r²SCAN predicts that a single tellurium impurity atom in trigonal ordered Hf0.5Zr1.5N in P-3m1 has a tellurium heat of solution of 0.64 eV, a heat of solution of tellurium at its solubility limit of 2.61 eV and a lattice volume change per dissolved tellurium atom of 7.7 Å³.